First-principles data

An O atom (bonded to 1 In, 1 Ga and 1 Zn; 3.34 Å from the defect) at an O vacancy holding two H (charge 0; as two H on metals; the missing O was bonded to 3 In and 1 Zn; nearest metals Zn at 1.9 Å, In at 2.2 Å, In at 2.2 Å, In at 2.3 Å and Zn at 3.0 Å) in amorphous InGaZnO4 was studied in r2SCAN (remark: not checked against measurements; a learned potential made the glass; with the core hole its sign may differ), where its initial-state O 1s core-level binding energy shift relative to the O average in the defect-free film equals -0.31 eV and its change in the atom's initial-state O 1s binding energy on introducing the defect equals -0.01 eV.

Within r2SCAN, an O atom (bonded to 3 In and 1 Zn; 2.96 Å from the defect) at interstitial H (charge -1; as H on metal; nearest metals In at 1.9 Å, In at 2.0 Å, Zn at 3.1 Å, Zn at 3.3 Å and Zn at 3.5 Å) in amorphous In-Ga-Zn oxide (In:Ga:Zn = 2:1:2) (remark: not checked against measurements; a learned potential made the glass; usually not the lowest form at this charge; includes a lasting rearrangement of the glass; without the cell's charged background, about 0.2 eV higher per unit of positive charge; with the core hole its sign may differ) is found to have an initial-state O 1s core-level binding energy shift relative to the O average in the defect-free film of -0.57 eV and a change in the atom's initial-state O 1s binding energy on introducing the defect of -0.15 eV.

Within r2SCAN, an O atom (bonded to 3 In and 1 Zn; 2.99 Å from the defect) at an O vacancy holding one H (charge +1; as H on metal; the missing O was bonded to 3 In and 1 Zn; nearest metals Zn at 1.9 Å, In at 2.2 Å, In at 2.3 Å, In at 2.7 Å and Zn at 3.6 Å) in amorphous indium gallium zinc oxide with an atomic ratio of In:Ga:Zn = 1:1:2 (remark: not checked against measurements; a learned potential made the glass; includes a lasting rearrangement of the glass; without the cell's charged background, about 0.2 eV higher per unit of positive charge; with the core hole its sign may differ) is found to have an initial-state O 1s core-level binding energy shift relative to the O average in the defect-free film of 0.56 eV and a change in the atom's initial-state O 1s binding energy on introducing the defect of 0.23 eV.

Within r2SCAN, an O atom (bonded to 2 In, 1 Ga and 1 Zn; 3.05 Å from the defect) at an O vacancy holding one H (charge +1; as H on metal; the missing O was bonded to 1 In and 3 Zn; nearest metals Zn at 1.8 Å, In at 2.1 Å, Zn at 2.4 Å, Zn at 2.4 Å and In at 3.6 Å) in amorphous indium gallium zinc oxide with an atomic ratio of In:Ga:Zn = 5:1:6 (remark: not checked against measurements; a learned potential made the glass; without the cell's charged background, about 0.2 eV higher per unit of positive charge; with the core hole its sign may differ) is found to have an initial-state O 1s core-level binding energy shift relative to the O average in the defect-free film of 0.23 eV and a change in the atom's initial-state O 1s binding energy on introducing the defect of 0.05 eV.

Within r2SCAN, an O atom (bonded to 4 In; 2.79 Å from the defect) at interstitial H (charge -1; as H on metal; nearest metals In at 1.7 Å, Zn at 2.3 Å, Ga at 3.0 Å, In at 3.4 Å and In at 3.4 Å) in amorphous In-Ga-Zn oxide (In:Ga:Zn = 2:1:1) (remark: not checked against measurements; a learned potential made the glass; usually not the lowest form at this charge; without the cell's charged background, about 0.2 eV higher per unit of positive charge; with the core hole its sign may differ) is found to have an initial-state O 1s core-level binding energy shift relative to the O average in the defect-free film of 0.23 eV and a change in the atom's initial-state O 1s binding energy on introducing the defect of -0.52 eV.

An O atom (bonded to 3 In and 1 Zn; 2.63 Å from the defect) at interstitial H (charge +1; as a hydroxyl; nearest metals Zn at 2.5 Å, In at 2.5 Å, In at 2.7 Å, In at 2.7 Å and In at 2.8 Å) in amorphous In-Zn oxide (In:Zn = 1:2) was studied in r2SCAN (remark: not checked against measurements; a learned potential made the glass; without the cell's charged background, about 0.2 eV higher per unit of positive charge; with the core hole its sign may differ), where its initial-state O 1s core-level binding energy shift relative to the O average in the defect-free film equals 0.65 eV and its change in the atom's initial-state O 1s binding energy on introducing the defect equals 0.26 eV.

An O atom (neighbours Ga at 1.84 Å (which has 4 O), In at 2.11 Å (5 O), In at 2.16 Å (5 O)) in amorphous indium gallium zinc oxide with an atomic ratio of In:Ga:Zn = 2:2:1 (defect-free, quenched sample 4) was studied in r2SCAN (remark: not checked against measurements; a learned potential made the glass), where its initial-state O 1s core-level binding energy shift relative to the O average in the defect-free film equals -0.11 eV.

An O atom (neighbours Ga at 1.84 Å (which has 4 O), Ga at 1.90 Å (5 O), Ga at 1.91 Å (5 O)) in glassy Ga2O3 (defect-free, quenched sample 1) was studied in r2SCAN (remark: not checked against measurements; a learned potential made the glass), where its initial-state O 1s core-level binding energy shift relative to the O average in the defect-free film equals 0.19 eV.

Within r2SCAN, an O atom (bonded to 2 In, 1 Ga and 1 Zn; to 2 In and 1 Ga without the defect; 2.63 Å from the defect) at an O vacancy holding one H (charge +1; as H on metal; the missing O was bonded to 1 In, 1 Ga and 1 Zn; nearest metals Ga at 2.0 Å, Zn at 2.0 Å, In at 2.2 Å, In at 3.2 Å and In at 3.3 Å) in amorphous indium gallium zinc oxide with an atomic ratio of In:Ga:Zn = 4:2:3 (remark: not checked against measurements; a learned potential made the glass; includes a lasting rearrangement of the glass; without the cell's charged background, about 0.2 eV higher per unit of positive charge; with the core hole its sign may differ) is found to have an initial-state O 1s core-level binding energy shift relative to the O average in the defect-free film of -0.13 eV and a change in the atom's initial-state O 1s binding energy on introducing the defect of 0.09 eV.